Computed values

Crystal; Space group; Method; Remark; Result
AlV4S8; F-43m; DFT (r2SCAN); -; "mean atoms-in-molecules (AIM) charge on Al 2.33 e; mean atoms-in-molecules (AIM) charge on V 1.50 e; mean atoms-in-molecules (AIM) charge on S -1.04 e"
LiTl2ScCl6; Fm-3m; hybrid DFT (HSE06); -; "calculated lowest direct bandgap 5.27 eV; calculated E_gap with SO coupling 4.97 eV; calculated direct band gap with SOC 5.01 eV"
C3H4N6O2; P21/c; r²SCAN+rVV10; -; "avg. Bader vol. (C) 7.1 Å^3; avg. Bader vol. (H) 5.9 Å^3; avg. Bader vol. (O) 15.6 Å^3; avg. Bader vol. (N) 10.8 Å^3"
monoclinic Br6CuOs; C2/m; r²SCAN+U+rVV10; -; "energy above the convex hull 19 meV atom⁻¹; crystallographic density D_x 5.65 g/cm3; energy of formation including the spin-orbit interaction -0.291 eV atom⁻¹"
tetragonal CoGe2IrSr; I-4m2; DFT (r2SCAN); -; calculated E_gap with SO coupling 0.00 eV
Li2AcInS4; I-42m; DFT (r2SCAN); -; "effective hole mass parallel to the ab plane 0.69 m_e; hole mass parallel to the c-axis 2.3 m_e"
rhombohedral CeNaS2; R-3m; r²SCAN shifted to the HSE06 gap; -; "direct-transition absorption onset at α = 1 × 10⁴ cm⁻¹ 2.93 eV; calculated absorption onset relative to the band gap 0.02 eV; direct-transition absorption onset at α = 10 × 10⁴ cm⁻¹ 5.29 eV; direct optical absorption coefficient α at λ = 589 nm 0.00 per μm; ideal solar cell efficiency for a 0.5 μm thick absorber with direct absorption only 5.0 %"
Cu5Au2Si; I4/mmm; DFT (r2SCAN); -; bulk resistivity times mean free path along the axis where the product is largest 10.9 ×10⁻¹⁶ Ω m²
monoclinic FNaNiO4S; C2/c; r²SCAN+U; -; "volume dependence of the magnetic moment, ∂ln m/∂ln V 0.00; K 73.2 GPa"
rhombohedral Ga2Mg3S6; R3; DFT (r2SCAN); -; "effective hole mass parallel to the ab plane 5.9 m_e; hole mass parallel to the c-axis 0.95 m_e"
monoclinic Sb5SeY6; C2/m; r²SCAN+rVV10; -; "interband imaginary permittivity ε″ at 0.5 eV 1.1; interband imaginary permittivity ε″ at 0.75 eV 0.33; interband imaginary permittivity ε″ at 1 eV 1.3; interband imaginary permittivity ε″ at 1.25 eV 6.3; interband imaginary permittivity ε″ at 1.5 eV 7.6; interband imaginary permittivity ε″ at 2 eV 11"
rhombohedral CuRu3Sc2; R-3m; DFT (r2SCAN); -; "CIELAB lightness L* 85; a* 2; CIELAB b* (+ yellow, − blue) 2; CIELAB chroma C* 3"
Li2CeNdO2Te2; P4mm; DFT (r2SCAN); -; E_form -2.43 eV atom⁻¹
tetragonal LaMgSb2; P4/nmm; r²SCAN+rVV10; metallic, and in good metals electrons carry most of the heat; "K/μ 1.70; longitudinal wave speed c_L 4.01 km/s; speed of sound (transverse waves) 2.30 km/s; mean acoustic wave velocity 2.56 km/s; Debye temperature θ_D 251 K; glass limit of κ_lat 0.52 W/mK"
monoclinic C22H12S4; C2/c; r²SCAN+rVV10; -; "energy above the convex hull 182 meV atom⁻¹; cohesion energy 5.44 eV atom⁻¹; crystallographic density D_x 1.58 g/cm3"
Dy3FeGaSe7; P63; DFT (r2SCAN); -; net magnetic moment excluding 4f moments 0.00 μB per formula unit
rhombohedral Ba2Br6KRb; R3; r²SCAN+rVV10; -; "m_e* in the ab plane 0.42 m_e; electron m* (∥ c) 0.43 m_e"
tetragonal In3Pd12Ti; P4/mmm; DFT (r2SCAN); -; "mean atoms-in-molecules (AIM) charge on Ti 1.60 e; mean atoms-in-molecules (AIM) charge on Pd -0.34 e; mean atoms-in-molecules (AIM) charge on In 0.84 e"
tetragonal Ni9Sb2Zr; P4/mmm; DFT (r2SCAN); -; "CIELAB lightness L* 78; a* 5; CIELAB b* (+ yellow, − blue) 4; CIELAB chroma C* 7"
orthorhombic Au7LaZn5; Imm2; DFT (r2SCAN); -; "La 5d partial density of states at the Fermi level per eV per La atom 0.87; La 4f partial density of states at the Fermi level per eV per La atom 0.092; Au 5d partial density of states at the Fermi level per eV per Au atom 0.072; Zn 3d partial density of states at the Fermi level per eV per Zn atom 0.008"
monoclinic Ga7La3Ni4; C2/m; DFT (r2SCAN); -; "La 5d partial density of states at the Fermi level per eV per La atom 0.69; La 4f partial density of states at the Fermi level per eV per La atom 0.086; Ni 3d partial density of states at the Fermi level per eV per Ni atom 0.45; Ga 4s partial density of states at the Fermi level per eV per Ga atom 0.049; Ga 4p partial density of states at the Fermi level per eV per Ga atom 0.41"
rhombohedral La5Mg; R32; DFT (r2SCAN); metallic, and in good metals electrons carry most of the heat; "K/μ 1.86; longitudinal wave speed c_L 2.70 km/s; speed of sound (transverse waves) 1.51 km/s; mean acoustic wave velocity 1.68 km/s; Debye temperature θ_D 153 K; glass limit of κ_lat 0.30 W/mK"
trigonal Br3H2INp2; P3m1; r²SCAN+rVV10 shifted to the HSE06 gap; -; "refractive index for 589 nm light polarised normal to the c axis 2.21; refractive index at 589 nm for light polarized along c 2.13"
Mg2Pd8Sb; C2/m; DFT (r2SCAN); -; "shear elastic modulus 40.0 GPa; elastic modulus (E) 110 GPa; Poisson ratio 0.37; crystallographic density D_x 9.85 g/cm3; K 140 GPa; A^U 2.2"